DFT results

| compound | space group | case | method | remark | result |
|---|---|---|---|---|---|
| F⁻-mediated splitting of Ge(SiH₃)(OH)F-SiH₃ (SiGe model cluster) at its Ge–Si bond under aqueous conditions | - | explicit solvation by 3 further H2O, 1 mol dm⁻³ etchant, by an associative mechanism | PBE0-D3(BJ)/SMD//B3LYP-D4 | this method missed its lab check; the change with temperature is unreliable; B3LYP-D4 and ωB97M-V disagree, so the saddle may be misplaced; ωB97M-V's barriers for Ge and SiGe are far above those from measured etch rates | log10 of the pseudo-first-order Eyring rate constant per bond in s⁻¹ at 80 °C and 1 mol/L etchant -8.6 |
| As-on-Ga substitution close to the HfO₂/GaAs(110) heterointerface | - | 1.1 Å into the GaAs from interface 2, the lower (110) face of GaAs against HfO2, at a site bonded to 3 As + 1 O, Fermi level at the VBM of GaAs, against grey As and α-Ga | HSE06 hybrid DFT | one site in one model; includes a wider rearrangement of the stack; the defect moves or rebonds away from this site; not converged with the cell's size; a hybrid's energy for a metal is a doubtful reference; not checked against measurements | E_f (q = -2) 4.00 eV; E_f (q = -3) 5.46 eV; E_f (q = -4) 6.91 eV |
| amorphous In-Ga oxide (In:Ga = 1:1) | - | O atom (bonded to 2 In and 1 Ga at 1.82 to 2.29 Å), defect-free, quenched sample 8 | HSE06 on r2SCAN geometries | such values missed their lab check; a learned potential made the glass | nuclear quadrupole coupling constant C_Q of ¹⁷O 4.69 MHz |
| a-InGaO (In:Ga = 1:2) | - | In atom (bonded to 5 O; 2.61 Å from the defect) at interstitial H (charge -1; as a hydroxyl; nearest metals Ga at 2.5 Å, Ga at 2.6 Å, In at 2.6 Å, Ga at 2.8 Å and In at 2.8 Å) | HSE06 on r2SCAN geometries | such values missed their lab check, which had only other elements; a learned potential made the glass; metals trap two of the electrons, and in HSE06 such forms are almost never as stable as charge +1; includes a lasting rearrangement of the glass | ¹¹⁵In NQCC (C_Q) 193 MHz |
| bare β-Ga2O3(010) | - | Hf atom (in Cl3Hf; bonded to 3 Cl, and to 3 O of the surface) of reacted HfCl4 (split into Cl3Hf (on Ga and O) and Cl (on Ga)), coverage 0.73 per nm² | r2SCAN+rVV10 | the surface is metastable, as it has a lower form; other products may be lower | minimum Hf–Cl bond length 2.36 Å; length of the longest hafnium–chlorine bond 2.65 Å; smallest r(Hf–O) to a substrate atom 1.94 Å; distance from Hf to the farthest surface O atom bonded to it 2.19 Å; vertical distance above the highest heavy atom of the adsorbate-free surface 1.5 Å |
| Zn/Ge co-doped zinc-blende GaN (16.7% Zn and 16.7% Ge, as fractions of cation sites) | - | zero external stress, random alloy modelled by one Ga₃₂Zn₈Ge₈N₄₈ SQS | DFT (PBEsol) | not checked against measurements | E − Ewz -13.0 meV per formula unit |
| elementary step CH₃OH* ⟶ CH₂OH* + H* on a Rh(111) surface precovered with hexafluoroacetylacetonate at 1.3 nm⁻² | - | 1.57 nm² cell, hfac: hexafluoroacetylacetonate | harmonic transition-state theory on rev-vdW-DF2 | this method missed its lab check on clean surfaces' barriers; any barrier to entering the layer is left out | log10(reaction probability per collision from the gas) at 300 °C, site blocking by the layer ignored -0.5 |
| initially clean cubic TaN(100) after adsorption of 10.4 O atoms per nm² | - | removal of one surface atom as Ta(g), surface area of 0.77 nm² per cell | RPBE//r2SCAN+rVV10 | not checked against measurements; a lower structure may exist; a rebuilt layer, which a real surface needn't reach; an upper bound; r2SCAN+rVV10's magnetism here may be an artefact; the slab may be too thin; the starting surface has a lower form | minimum removal energy over the sites sampled, any ligands coming from the surface 8.79 eV |
| a-InGaZnO (In:Ga:Zn = 1:3:6) | - | O atom (neighbours Ga at 1.84 Å (which has 4 O), Zn at 1.87 Å (4 O), Ga at 1.93 Å (3 O); 2.63 Å from the defect) at an O vacancy holding one H (charge -1; as H on metal; the missing O was bonded to 2 Ga and 2 Zn; nearest metals Zn at 1.8 Å, Zn at 2.2 Å, Ga at 2.7 Å, Ga at 3.1 Å and Ga at 3.4 Å) | r2SCAN ΔSCF | not checked against measurements; a learned potential made the glass; it may ionize in a larger cell; metals trap two of the electrons, and in HSE06 such forms are almost never as stable as charge +1; without the cell's charged background, about 0.2 eV higher per unit of positive charge | O 1s BE shift vs. mean O BE of the defect-free film -0.01 eV |
| interstitial H in amorphous In-Ga-Zn oxide (In:Ga:Zn = 1:3:2) | - | 168-atom sample no. 3 | HISS + transition-state theory with r2SCAN prefactors | a learned potential made the glass; the activation energy is too high, to judge by measurements | log10 of the defect diffusion coefficient in cm²/s for charge state +1 at 100 °C -24.1; log10 of the defect diffusion coefficient in cm²/s for charge state +1 at 200 °C -19.4; log10 of the defect diffusion coefficient in cm²/s for charge state +1 at 300 °C -16.4; log10 of the defect diffusion coefficient in cm²/s for charge state +1 at 400 °C -14.2 |
| p(2×2) asymmetric-dimer reconstruction of clean Si(100) | - | Cl atom (bonded to Ta, and to Si of the surface; one of 2 alike) of intact adsorbed TaCl5, 0.85 nm⁻² coverage | PBEsol ΔSCF on r2SCAN+rVV10 geometries | not checked against measurements; partly dissociated, with a bond stretched by over 18%; at best metastable, as a reacted form is lower | Cl 2p3/2 core-level shift vs. the mean of the 5 Cl atoms bonded to Ta in gas-phase TaCl₅ -1.61 eV |
| cubic Y₂O₃ | Ia3̄ | Ge incorporated on the Y sublattice adjacent to Ca incorporated on the Y sublattice, charge 0, on the Y site with 6 O at 2.25 to 2.33 Å, atom: Ge with 4 O at 1.80 to 1.82 Å, part of the defect | r2SCAN ΔSCF | such values missed their lab check | Ge 2p core-level binding energy shift relative to substitutional Ge on the Y site in charge state +1 -0.28 eV; Ge 2p initial-state CLS vs. Ge_Y (q = +1) -0.30 eV; final-state contribution to the Ge 2p core-level shift relative to Ge on the Y site in charge state +1 0.02 eV |
| NH2NH adsorbed on Ru(10-15) precovered with 0.6 cymene per nm² | - | 1.69 nm² cell, cymene: p-cymene | RPBE//rev-vdW-DF2 | the same calculation in rev-vdW-DF2 missed its lab check on clean surfaces; the search may have missed a lower arrangement of the layer | reaction energy of formation from gaseous NH₃ and gaseous H₂ 1.43 eV |
| initially bare W(110), then modified (added O: 1.2 per nm²) | - | recoil ejection of W from the surface, kick along the outward normal to the W atom, which has 10 W-W and 1 W-O bonds to the surface and lies 1.16 Å below the highest atom, 0.85 nm² cell at 0 K, one trajectory after a recoil of 11.45 eV | r2SCAN molecular dynamics | - | potential energy gained by the system at time 15.86 fs 1.26 eV; potential energy gained by the system at time 33.25 fs 2.95 eV; potential energy gained by the system at time 51.25 fs 4.53 eV; potential energy gained by the system at time 69.25 fs 5.76 eV; potential energy gained by the system at time 93.25 fs 7.40 eV; potential energy gained by the system at time 120.25 fs 8.85 eV |
| reaction 1/2 [NiCl2]2(g) + 6 SiH3Cl(g) → NiSi2(s) + 4 SiH2Cl2(g) + 5 H2(g) | - | - | ωB97M-V with measured sublimation enthalpies and rev-vdW-DF2's formation energy of the solid | this method missed its lab check | ΔH(298 K) of reaction -3.75 eV |
| a-SiO₂ terminated by OH at an areal density of 4.1 nm⁻² | - | band of the symmetric Si-O stretch of O bonded to C and Si (mixed with the Si-C stretch of CH2 bonded to C and Si; one mode per cell) at the reacting site after the step O-H* + Si(nPr)(OMe)3 → O-Si(nPr)(OMe)2* + MeOH, in-plane cell area of 1.5 nm² | DFT (PBEsol) | not checked against measurements; one small patch, and a learned potential made the glass; another conformer than in r2SCAN+rVV10; the product may have lower forms; rough, from few k-points | in-plane IR intensity per cell (x + y) 130 km/mol |
| dissociation of adsorbed Si₃H₈ into adsorbed SiH₃SiH₂ and SiH₃ on the Si-terminated (112) surface of tetragonal MoSi₂ carrying 5.6 I atoms per nm² | - | in-plane cell area 1.24 nm² | optB88-vdW//rev-vdW-DF2 | the same calculation in rev-vdW-DF2 missed its lab check on clean surfaces' barriers; the surface itself rearranges; the barrier may be far too high, as the path may not begin at the reactant's lowest pose; the layer rearranges into a higher form than its reference, and a lower one may exist; the search may have missed a lower arrangement of the layer; only an estimate, as no saddle converged | energy barrier for the surface reaction from the adsorbed initial state 2.64 eV |
| CdPt₂Ca₂ | Immm | - | r2SCAN meta-GGA | not checked against measurements | Ca s-state weight in the summed PDOS at EF 29 %; Ca p contribution to the projected density of states at the Fermi level 5 %; Ca d contribution to the projected density of states at the Fermi level 13 %; Pt s-state weight in the summed PDOS at EF 9 %; Pt p contribution to the projected density of states at the Fermi level 11 %; Pt d contribution to the projected density of states at the Fermi level 18 % |
| the reaction SiH3Cl* → SiH2Cl* + H* on Ni/Si-terminated NiSi(111) precovered with 1.9 (Cp) per nm² | - | 1.54 nm² cell | r2SCAN+rVV10//rev-vdW-DF2 | the same calculation in rev-vdW-DF2 missed its lab check on clean surfaces' barriers; the surface itself rearranges | Ea of the reverse step, with the products adsorbed apart as the reference 1.37 eV; apparent activation barrier, referenced to the gas-phase reactant -0.48 eV |
| ordered Hf₀.₅Zr₀.₅O₂ | Pc | W incorporated on the Hf sublattice adjacent to Ga incorporated on the Hf sublattice, polar orthorhombic phase, Hf and Zr in alternate (001) planes, charge -1, spin 1, about C1 symmetry, nucleus: Zr with 7 O at 2.02 to 2.31 Å, 3.41 Å from the atom with the most spin | HSE06 hybrid DFT | hardly checked against measurements for such a metal; the isotropic part is numerically unsure by about 3 MHz; the isotropic part lacks core polarization | ⁹¹Zr Fermi contact term A_iso -5.46 MHz |
| O in-diffusion at Al-terminated RuAl(100) | - | 5.6 oxygen adatoms per square nanometer (4 per cell), all left on the surface but the most weakly bound, which moves from its best buried site no deeper than 2.15 Å to its best site 2.15 to 4.3 Å deep | rev-vdW-DF2 | not checked against measurements; metastable, as a structure with another adatom moved lies lower; a lower minimum on the outer side makes the barrier from there higher; the saddle leads to a state with another adatom moved; not the effective barrier, as the route passes a lower minimum that would trap the atom | ETS − EIS without zero-point energy 1.18 eV |
| Cu(CF2C(O)CHC(CF3)O) adsorbed on Al/Cu-terminated η2-CuAl(001) (axes b < c < a) | - | - | optB88-vdW//rev-vdW-DF2 | the same calculation in rev-vdW-DF2 missed its lab check | formation energy relative to Cu(s), H₂O(g), CH₄(g), HF(g) and H₂(g) 7.00 eV |
| a-InGaZnO₄ model prepared by cooling at 270 K/ps | - | O atom (bonded to 3 In and 1 Ga; 2.91 Å from the defect) at an O vacancy with one H 4.0 Å away (charge -1; as H on metal; the missing O was bonded to 2 In and 1 Ga; the metals nearest to the vacant site are Zn at 1.7 Å, In at 2.0 Å, In at 2.5 Å, Zn at 3.0 Å and Ga at 3.5 Å) | HSE06 on r2SCAN geometries | such values missed their lab check; a learned potential made the glass; it may ionize in a larger cell; metals trap two of the electrons, and in HSE06 such forms are almost never as stable as charge +1 | nuclear quadrupole coupling constant C_Q of ¹⁷O 2.22 MHz |
| hexagonal La₂O₃ | P3̄m1 | N incorporated on the O sublattice adjacent to Ge incorporated on the La sublattice, charge +2, on the O site with 4 La at 2.37 to 2.45 Å, atom: N with 1 O at 1.52 Å, 1 Ge at 1.86 Å and 2 La at 2.59 to 2.60 Å, part of the defect | r2SCAN ΔSCF | such values missed their lab check | N 1s core-level binding energy shift relative to substitutional N on the O site in charge state -1 3.85 eV; N 1s initial-state CLS vs. N_O (q = -1) 3.32 eV; final-state contribution to the N 1s core-level shift relative to N on the O site in charge state -1 0.53 eV |